Simulation summary

Within a dielectric-dependent hybrid+SOC, the interface of CaSnO3 with PbTiO3 grown on Sr0.5Pb0.5Sn0.5Ti0.5O3(001) is found to have a VBO (CaSnO3 relative to PbTiO3) of -1.87 eV, a calculated Eg(CaSnO3) of 4.83 eV and a calculated Eg(PbTiO3) of 2.37 eV. the interface of β-(Al0.25Ga0.75)2O3 with β-(Al0.75In0.25)2O3 grown on β-(Al0.25Ga0.75)2O3(−201) was studied in a dielectric-dependent hybrid+SOC (remark: this method failed a lab check: barrier for holes), where its VBO (β-(Al0.25Ga0.75)2O3 relative to β-(Al0.75In0.25)2O3) equals -0.0271 eV. the interface of β-Al0.5In0.25Ga1.25O3 with β-Al1.5In0.25Ga0.25O3 grown on β-Al0.5Ga1.5O3(001) was studied in a dielectric-dependent hybrid+SOC (remark: this method failed a lab check: barrier for holes), where its VBO (β-Al0.5In0.25Ga1.25O3 relative to β-Al1.5In0.25Ga0.25O3) equals 0.350 eV. Within HSE06+SOC, the interface of InGaN (In content 25%) with AlGaN (Al content 12.5%) grown on GaN(0001) (remark: this method failed a lab check: barrier for holes) is found to have a VBO (In0.25Ga0.75N relative to Al0.125Ga0.875N) of 0.373 eV. Within HSE06+SOC, Ge/GaAs0.6875P0.3125 on GaAs(110) is found to have a VBO (Ge relative to GaAs0.6875P0.3125) of 0.672 eV, a calculated Eg(Ge) of 0.711 eV and a calculated Eg(GaAs0.6875P0.3125) of 1.50 eV. Within HSE06+SOC, GaAs/Zn0.625Mg0.375Se on GaAs(110) is found to have a VBO (GaAs relative to Zn0.625Mg0.375Se) of 1.23 eV, a calculated Eg(GaAs) of 1.30 eV and a calculated Eg(Zn0.625Mg0.375Se) of 2.69 eV. the interface of SrSnO3 with PbSnO3 grown on SrHfO3(001) was studied in a dielectric-dependent hybrid+SOC, where its VBO (SrSnO3 relative to PbSnO3) equals -1.16 eV, its calculated Eg(SrSnO3) equals 4.11 eV and its calculated Eg(PbSnO3) equals 3.03 eV. Within a dielectric-dependent hybrid+SOC, the interface of SrGeO3 with AgTaO3 grown on SrTiO3(001) is found to have a VBO (SrGeO3 relative to AgTaO3) of -0.414 eV, a calculated Eg(SrGeO3) of 2.21 eV and a calculated Eg(AgTaO3) of 3.28 eV. Within a dielectric-dependent hybrid+SOC, the interface of SrSnO3 with PbTiO3 grown on GdScO3(001) is found to have a VBO (SrSnO3 relative to PbTiO3) of -1.84 eV, a calculated Eg(SrSnO3) of 4.50 eV and a calculated Eg(PbTiO3) of 2.42 eV. Within HSE06+SOC, the interface of AlGaAs (Al content 31.25%) with ZnSSe (Se content 68.75%) grown on GaAs(110) is found to have a VBO (Al0.3125Ga0.6875As relative to ZnS0.3125Se0.6875) of 0.939 eV, a calculated Eg(Al0.3125Ga0.6875As) of 1.72 eV and a calculated Eg(ZnS0.3125Se0.6875) of 2.38 eV. the interface of PbTiO3 with SrSnO3 grown on Ba0.5Pb0.5TiO3(001) was studied in a dielectric-dependent hybrid+SOC, where its VBO (PbTiO3 relative to SrSnO3) equals 1.83 eV, its calculated Eg(PbTiO3) equals 2.42 eV and its calculated Eg(SrSnO3) equals 4.49 eV. β-In0.25Ga1.75O3/β-AlGaO3 on β-Al0.25Ga1.75O3(010) was studied in a dielectric-dependent hybrid+SOC (remark: this method failed a lab check: barrier for holes), where its VBO (β-In0.25Ga1.75O3 relative to β-AlGaO3) equals -0.0290 eV. Within HSE06+SOC, the interface of In0.4375Ga0.5625P0.3125Sb0.6875 with InAsP (P content 93.75%) grown on InAs0.0625P0.9375(001) is found to have a VBO (In0.4375Ga0.5625P0.3125Sb0.6875 relative to InAs0.0625P0.9375) of 1.05 eV and a calculated Eg(InAs0.0625P0.9375) of 1.30 eV. Within a dielectric-dependent hybrid+SOC, the interface of β-(Al0.25Ga0.75)2O3 with β-Al0.75In0.25GaO3 grown on β-(Al0.25Ga0.75)2O3(001) (remark: this method failed a lab check: barrier for holes) is found to have a VBO (β-(Al0.25Ga0.75)2O3 relative to β-Al0.75In0.25GaO3) of 0.0223 eV. Within a dielectric-dependent hybrid+SOC, PbTiO3/NaTa0.5Sb0.5O3 on NaSbO3(001) is found to have a VBO (PbTiO3 relative to NaTa0.5Sb0.5O3) of 2.08 eV, a calculated Eg(PbTiO3) of 2.22 eV and a calculated Eg(NaTa0.5Sb0.5O3) of 5.53 eV. Within a dielectric-dependent hybrid+SOC, AgNbO3/NaTa0.5Sb0.5O3 on Ba0.5Pb0.5TiO3(001) is found to have a VBO (AgNbO3 relative to NaTa0.5Sb0.5O3) of 1.23 eV, a calculated Eg(AgNbO3) of 2.27 eV and a calculated Eg(NaTa0.5Sb0.5O3) of 4.85 eV. Within HSE06+SOC, the interface of GaPSb (Sb content 62.5%) with AlP grown on GaAs(110) is found to have a VBO (GaP0.375Sb0.625 relative to AlP) of 1.58 eV and a calculated Eg(AlP) of 2.05 eV. Within HSE06+SOC, the interface of MgZnO (Mg content 12.5%) with MgZnO (Mg content 25%) grown on Mg0.1875Zn0.8125O(0001) (remark: this method failed a lab check: barrier for holes) is found to have a VBO (Mg0.125Zn0.875O relative to Mg0.25Zn0.75O) of 0.109 eV. the interface of AgNbO3 with LaScO3 grown on GdScO3(001) was studied in a dielectric-dependent hybrid+SOC, where its VBO (AgNbO3 relative to LaScO3) equals 0.809 eV, its calculated Eg(AgNbO3) equals 2.27 eV and its calculated Eg(LaScO3) equals 6.21 eV. the interface of β-Al0.25In0.25Ga1.5O3 with β-Al1.5In0.25Ga0.25O3 grown on β-Al0.25In0.25Ga1.5O3(010) was studied in a dielectric-dependent hybrid+SOC (remark: this method failed a lab check: barrier for holes), where its VBO (β-Al0.25In0.25Ga1.5O3 relative to β-Al1.5In0.25Ga0.25O3) equals 0.196 eV. Within a dielectric-dependent hybrid+SOC, the interface of β-Al0.75In0.25GaO3 with β-Al1.5In0.25Ga0.25O3 grown on β-Al1.25In0.5Ga0.25O3(−201) (remark: this method failed a lab check: barrier for holes) is found to have a VBO (β-Al0.75In0.25GaO3 relative to β-Al1.5In0.25Ga0.25O3) of 0.265 eV. the interface of PbTiO3 with YGaO3 grown on LSAT(001) was studied in a dielectric-dependent hybrid+SOC, where its VBO (PbTiO3 relative to YGaO3) equals 1.60 eV, its calculated Eg(PbTiO3) equals 2.30 eV and its calculated Eg(YGaO3) equals 6.21 eV. the interface of β-Al0.25In0.25Ga1.5O3 with β-Al1.5In0.25Ga0.25O3 grown on β-Al0.5In0.25Ga1.25O3(−201) was studied in a dielectric-dependent hybrid+SOC (remark: this method failed a lab check: barrier for holes), where its VBO (β-Al0.25In0.25Ga1.5O3 relative to β-Al1.5In0.25Ga0.25O3) equals 0.308 eV. Within a dielectric-dependent hybrid+SOC, the interface of Sr0.5Pb0.5TiO3 with CaSnO3 grown on SrTiO3(001) is found to have a VBO (Sr0.5Pb0.5TiO3 relative to CaSnO3) of 1.87 eV, a calculated Eg(Sr0.5Pb0.5TiO3) of 2.54 eV and a calculated Eg(CaSnO3) of 5.19 eV.